First-principles data

Task: estimate the PBEsol ΔSCF on r2SCAN+rVV10 geometries result for a surface Ta atom (bonded to 10 Ta, and to 2 O of the adsorbate; 0.1 Å above the adsorbate-free surface's top heavy atom) beside intact adsorbed acetic acid on clean Ta(110) (coverage 0.81 × 10¹⁴ cm⁻²) (remark: at best metastable, as a reacted form is lower).
Answer: Ta 4f7/2 core-level binding energy relative to E_F (calibrated against one experimental peak) 22.35 eV and Ta 4f7/2 BE shift from the substrate signal 0.79 eV

Task: estimate the PBEsol ΔSCF on r2SCAN+rVV10 geometries result for a surface Ta atom (bonded to 5 N, and to Se of the adsorbate; 0.6 Å below the adsorbate-free surface's top heavy atom) beside reacted H2Se (split into HSe (on Ta) and H (on N)) on clean, distorted cubic TaN(100) surface (coverage 0.65 × 10¹⁴ cm⁻²) (remark: its lab check passed, but had no case like this; the thin slab distorts; the surface is metastable, as it has a lower form; the slab is probably too thin, so it may be 0.4 eV off; its calibration, in a metal, may not carry over; other products may be lower).
Answer: Ta 4f7/2 core-level binding energy relative to E_F (calibrated against one experimental peak) 23.65 eV